Simulation summary

Task: estimate the r²SCAN result for monoclinic BiSc₄TeSe₂ (P2/m).
Answer: formation energy -1.42 eV/atom

Task: estimate the r²SCAN+rVV10 result for tetragonal Sr₅Bi₃F (I4/mcm).
Answer: formation energy -1.67 eV/atom

Task: estimate the r²SCAN+rVV10 result for monoclinic CaPmCuSe₃ (P2₁/m).
Answer: formation energy -1.71 eV/atom

Q: What does r²SCAN+rVV10 give for monoclinic Rb₂TlPaBr₈ (P2/m)?
A: The formation energy is -1.54 eV/atom.

Task: estimate the r²SCAN+rVV10 result for Ba4La3YTe8 (R-3m).
Answer: formation energy -1.91 eV/atom

Q: What does r²SCAN+rVV10 give for BaPtS2 (Cmcm)?
A: The formation energy is -1.41 eV/atom.

Task: estimate the r²SCAN+rVV10 result for Na2CaGeCl6 (R3).
Answer: formation energy -1.95 eV/atom

Task: estimate the r²SCAN result for Rh4AuAl5 (P4/mmm).
Answer: formation energy -0.98 eV/atom

Task: estimate the r²SCAN result for orthorhombic Sc₆IrAu₅ (Cmmm).
Answer: formation energy -0.89 eV/atom

Task: estimate the r²SCAN+rVV10 result for monoclinic Cs₃PdCl₆ (P2₁/c).
Answer: formation energy -1.68 eV/atom

Q: What does r²SCAN give for orthorhombic TiV₆W₅ (Immm)?
A: The formation energy is -0.05 eV/atom.

Task: estimate the r²SCAN+rVV10 result for triclinic C₈H₁₉N₃O₂SSn₂ (P1̄).
Answer: formation energy -0.22 eV/atom

Q: What does r²SCAN give for triclinic Na₂BaCuF₈ (P1̄)?
A: The formation energy is -2.65 eV/atom.

Q: What does r²SCAN give for tetragonal Mg₂Cu₆Sb₅ (I4/mmm)?
A: The formation energy is 0.10 eV/atom.

Task: estimate the r²SCAN result for rhombohedral Cs₃(B₁₂H₁₂)Cl (R3̄m).
Answer: formation energy -0.56 eV/atom

Task: estimate the r²SCAN result for rhombohedral RbBiF₆ (R3̄).
Answer: formation energy -2.40 eV/atom

Q: What does r²SCAN give for Mn2FeRu (F-43m)?
A: The formation energy is 0.00 eV/atom.

Task: estimate the r²SCAN result for orthorhombic Eu₃Ga₈ (Immm).
Answer: formation energy -0.58 eV/atom

Q: What does r²SCAN give for tetragonal Hf₃ZrFe₄ (P4/mmm)?
A: The formation energy is -0.10 eV/atom.

Task: estimate the r²SCAN+rVV10 result for orthorhombic CsLiPu₂S₄ (Cmcm).
Answer: formation energy -1.94 eV/atom

Task: estimate the r²SCAN result for Ba5Sr4 (I4/mmm).
Answer: formation energy -0.01 eV/atom

Task: estimate the r²SCAN+rVV10 result for monoclinic AuH₃SI₃ (Pc).
Answer: formation energy -0.11 eV/atom

Q: What does r²SCAN give for tetragonal FeRh₁₂Ir₃ (P4/mmm)?
A: The formation energy is -0.03 eV/atom.

Q: What does r²SCAN+rVV10 give for rhombohedral K₈Br₅Cl₃ (R3̄m)?
A: The formation energy is -2.09 eV/atom.

Task: estimate the r²SCAN+rVV10 result for Zr4SiTe5 (C2/m).
Answer: formation energy -1.01 eV/atom

Q: What does r²SCAN give for tetragonal PmDyV₂O₈ (I4̄m2)?
A: The formation energy is -3.29 eV/atom.

Q: What does r²SCAN give for cubic Ti₃GaN (Pm3̄m)?
A: The formation energy is -1.06 eV/atom.

Q: What does r²SCAN+rVV10 give for C24H28Co2 (P-1)?
A: The formation energy is -0.01 eV/atom.

Q: What does r²SCAN give for rhombohedral NaCoSeS (R3m)?
A: The formation energy is -0.74 eV/atom.

Q: What does r²SCAN give for rhombohedral YNi₉In₂ (R3̄m)?
A: The formation energy is -0.19 eV/atom.

Experimentally, MgV2O6 (C2/m) has a formation enthalpy of -2202 kJ/mol, or -2.536 eV/atom (298 K).
Q: What does r²SCAN give for brannerite-type MgV₂O₆?
A: The formation energy is -2.66 eV/atom.

Q: What does r²SCAN give for tetragonal LiCa₂CuN₂ (P4₂/mnm)?
A: The formation energy is -0.76 eV/atom.